{"compound": "epsilon-CW2", "system": "neutral interstitial B (B_i), 27-atom cell, W-rich", "method": "r²SCAN", "remark": "doubtful: it includes the strain energy of another functional's geometry", "formation energy [eV]": 0.73}
{"compound": "HfN5NbZr3", "space_group": "#8", "system": "neutral N monovacancy (V_N) (next to 1 Hf and 5 Zr), 30-atom cell, from the pure elements", "method": "SevenNet-0 (machine-learned potential)", "formation energy [eV]": 3.10}
{"compound": "ScAl5N6", "space_group": "R3", "system": "neutral N vacancy (site 1 of 4), 24-atom cell, from the pure elements", "method": "rev-vdW-DF2", "remark": "doubtful: it includes the strain energy of another functional's geometry", "formation energy [eV]": 5.98}
{"compound": "TaWS4", "space_group": "P-6m2", "system": "neutral F interstitial, 24-atom cell, from the pure elements", "method": "WC", "remark": "doubtful: it includes the strain energy of another functional's geometry", "formation energy [eV]": -0.66}
{"compound": "Ag3Ga2Li3", "space_group": "#187", "system": "neutral Ga monovacancy (V_Ga) (site 2 of 2), 24-atom cell, from the pure elements", "method": "SevenNet-0 (machine-learned potential)", "formation energy [eV]": 0.95}
{"compound": "Ga4S3Se", "space_group": "#156", "system": "neutral antisite Se on the S sublattice (Se_S) (site 1 of 3), 32-atom cell, from the pure elements", "method": "PBE+D3(BJ)", "formation energy [eV]": 0.35}
{"compound": "ScIn2AlN4", "space_group": "C2/m", "system": "neutral Sc vacancy, 32-atom cell, from the pure elements", "method": "MACE-MPA-0 (machine-learned potential)", "formation energy [eV]": 5.92}
{"compound": "Cd3Hg3SSe2Te3", "space_group": "#8", "system": "neutral antisite Te on the Se sublattice (Te_Se), 36-atom cell, from the pure elements", "method": "GGA-PBEsol", "formation energy [eV]": 0.15}
{"compound": "CaMn2O12Si4", "space_group": "#5", "system": "neutral O monovacancy (V_O) (site 2 of 6), 38-atom cell, from the pure elements", "method": "GGA-PBEsol", "formation energy [eV]": 5.64}
{"compound": "GeN8Si5", "space_group": "#82", "system": "neutral Si monovacancy (V_Si) (site 2 of 2), 28-atom cell, from the pure elements", "method": "MS2", "remark": "doubtful: it includes the strain energy of another functional's geometry", "formation energy [eV]": 9.21}
{"compound": "CsBe2BO3F2", "space_group": "R32", "system": "neutral Cs interstitial, 36-atom cell, from the pure elements", "method": "r²SCAN", "remark": "doubtful: it includes the strain energy of another functional's geometry", "formation energy [eV]": 2.93}
{"compound": "L12 NbRu3", "system": "neutral Ru monovacancy (V_Ru), 32-atom cell, Nb-rich", "method": "GGA-PBE", "formation energy [eV]": 2.10}
{"compound": "Al2SSe", "space_group": "#187", "system": "neutral Al monovacancy (V_Al) (next to 1 Al and 3 S), 32-atom cell, from the pure elements", "method": "DFT-LDA", "formation energy [eV]": 2.92}
{"compound": "cubic F3MgRb", "system": "neutral Rb monovacancy (V_Rb), 40-atom cell, from the pure elements", "method": "PBE+D3", "remark": "doubtful: it includes the strain energy of another functional's geometry", "formation energy [eV]": 6.90}
{"compound": "FeB-type SiZr", "system": "neutral Si monovacancy (V_Si), 32-atom cell, Zr-rich", "method": "GGA-PBEsol", "formation energy [eV]": 1.08}
{"compound": "AlGaP2", "space_group": "#160", "system": "neutral interstitial Li (Li_i), 32-atom cell, from the pure elements", "method": "PBEsol+D3", "remark": "doubtful: it includes the strain energy of another functional's geometry", "formation energy [eV]": 0.21}
{"compound": "L21 Au2InLu", "system": "neutral antisite Lu on the In sublattice (Lu_In), 32-atom cell, from the pure elements", "method": "MACE-MPA-0 (machine-learned potential)", "formation energy [eV]": -0.68}
{"compound": "CeH4La", "space_group": "#166", "system": "neutral antisite Ce on the La sublattice (Ce_La), 24-atom cell, from the pure elements", "method": "MACE-MPA-0 (machine-learned potential)", "formation energy [eV]": 0.37}
{"compound": "MoS2Te2V", "space_group": "#156", "system": "neutral antisite Te on the Mo sublattice (Te_Mo), 24-atom cell, from the pure elements", "method": "PET-OMat-S (machine-learned potential)", "remark": "doubtful: it includes the strain energy of another functional's geometry", "formation energy [eV]": 4.57}
{"compound": "C2SiTi", "space_group": "#160", "system": "neutral C interstitial (C_i), 28-atom cell, from the pure elements", "method": "GGA-PBE", "formation energy [eV]": 2.64}
{"compound": "Al8C3Si3", "space_group": "P1", "system": "neutral Si interstitial, 28-atom cell, from the pure elements", "method": "PW91", "remark": "doubtful: it includes the strain energy of another functional's geometry", "formation energy [eV]": 0.93}
{"compound": "Al2GaInN4", "space_group": "#25", "system": "neutral Ga monovacancy (V_Ga), 32-atom cell, from the pure elements", "method": "r²SCAN", "formation energy [eV]": 7.26}
{"compound": "GeSi7Ta2W2", "space_group": "#44", "system": "neutral Si monovacancy (V_Si) (site 4 of 7), 24-atom cell, from the pure elements", "method": "TPSS", "remark": "doubtful: it includes the strain energy of another functional's geometry", "formation energy [eV]": 3.37}
{"compound": "SbScSeTe2", "system": "neutral antisite Te on the Sb sublattice (Te_Sb) in a sheet, 35-atom cell, from the pure elements", "method": "r²SCAN+rVV10", "remark": "doubtful: it includes the strain energy of another functional's geometry", "formation energy [eV]": 1.27}
{"compound": "KLuS2", "space_group": "#166", "system": "neutral K monovacancy (V_K), 28-atom cell, from the pure elements", "method": "r²SCAN", "remark": "doubtful: it includes the strain energy of another functional's geometry", "formation energy [eV]": 3.63}
{"compound": "Co2Zn11", "space_group": "#217", "system": "neutral Zn monovacancy (V_Zn) (site 2 of 3), 26-atom cell, Zn-rich", "method": "GGA-PBEsol", "formation energy [eV]": 0.87}
{"compound": "LuORbS", "space_group": "#160", "system": "neutral Rb interstitial (Rb_i), 28-atom cell, from the pure elements", "method": "r²SCAN+rVV10", "remark": "doubtful: it includes the strain energy of another functional's geometry", "formation energy [eV]": 4.09}
{"compound": "BaMn2O6Sr", "space_group": "#194", "system": "neutral Mn monovacancy (V_Mn), 40-atom cell, from the pure elements", "method": "GGA-PBEsol", "remark": "not the ground state", "formation energy [eV]": 5.79}
{"compound": "N2VW", "space_group": "#44", "system": "neutral N monovacancy (v_N), 32-atom cell, from the pure elements", "method": "optB86b-vdW", "remark": "doubtful: it includes the strain energy of another functional's geometry", "formation energy [eV]": 2.48}
{"compound": "MoSe2Te2W", "space_group": "#187", "system": "neutral Se monovacancy (V_Se), 24-atom cell, from the pure elements", "method": "GGA-PBE", "remark": "doubtful: it includes the strain energy of another functional's geometry", "formation energy [eV]": 3.37}
{"compound": "AlAs3In2", "space_group": "#119", "system": "neutral Al interstitial (Al_i), 30-atom cell, from the pure elements", "method": "GGA-PBEsol", "formation energy [eV]": 2.65}
{"compound": "MoN", "space_group": "#194", "system": "neutral Mo monovacancy (V_Mo) (site 1 of 2), 32-atom cell, N-rich", "method": "GGA-PBEsol", "formation energy [eV]": 0.20}